At the HSE06 hybrid DFT level, the (Nb_Zr + Sr_Zr) complex in baddeleyite (ZrO2) (charge 0, spin 1/2, about C1 symmetry, nucleus: Zr with 7 O at 2.03 to 2.48 Å, 2.04 Å from the atom with the most spin) (remark: this charge is never the stable one; the isotropic part is numerically unsure by about 3 MHz; the isotropic part lacks core polarization) shows a ⁹¹Zr Fermi contact term A_iso of 15.0 MHz.
At the DD-PBE0 on HSE06 geometries level, the (C_O + Sr_Hf) complex in ordered Hf0.5Zr0.5O2 (Pc, no. 7) (polar orthorhombic phase, Hf and Zr in alternate (001) planes, charge -1, spin 1/2, on the O site with 2 Hf and 1 Zr at a mean 2.11 Å, about C1 symmetry, nucleus: Zr with 7 O at 2.05 to 2.30 Å, 3.55 Å from the atom with the most spin) (remark: the isotropic part is numerically unsure by about 3 MHz; the isotropic part lacks core polarization) shows a ⁹¹Zr Fermi contact term A_iso of -5.99 MHz.